Calculated properties

formula	system	method	remark	result
bare W(110)	one impact of a neutral 25 eV Ar atom, incident along the normal, on a line that passes 1.57 Å from W at the top and 1.69 Å from W at the top, slab at 0 K, depths below the host's highest atom, negative above it	r²SCAN molecular dynamics	one trajectory, not a mean	projectile depth d(t = 35 fs) -0.64 Å; projectile depth d(t = 61.9 fs) -0.63 Å; projectile depth d(t = 78.2 fs) -1.30 Å; projectile depth d(t = 91.7 fs) -1.95 Å; projectile depth d(t = 117.5 fs) -3.24 Å; projectile depth d(t = 130.5 fs) -3.89 Å
Si(100)-(2×1), with one F on each dimer atom	one impact of a neutral 15 eV Ar atom, incident along the normal, on a line that passes 1.31 Å from Si 2.5 Å below the top and 0.63 Å from Si 3.9 Å below the top, slab at 0 K, depths below the host's highest atom, negative above it	r²SCAN molecular dynamics	one trajectory, not a mean	projectile depth d(t = 1.3 fs) -4.01 Å; projectile depth d(t = 8.9 fs) -3.36 Å; projectile depth d(t = 16.6 fs) -2.71 Å; projectile depth d(t = 24.4 fs) -2.06 Å; projectile depth d(t = 32.5 fs) -1.41 Å; projectile depth d(t = 40.5 fs) -0.77 Å
pristine platinum (111) surface	one impact of a neutral 6.8 eV Xe atom, polar angle of incidence 30°, impact parameters of 1.76 Å and 1.02 Å with respect to two first-layer Pt atoms, surface temperature 0 K, depth counted downward from the top host atom	r²SCAN molecular dynamics	one trajectory, not a mean	projectile depth d(t = 1.3 fs) -4.41 Å; projectile depth d(t = 24 fs) -3.78 Å; projectile depth d(t = 44.4 fs) -3.21 Å; projectile depth d(t = 64.9 fs) -2.65 Å; projectile depth d(t = 86.5 fs) -2.11 Å; projectile depth d(t = 96.5 fs) -1.92 Å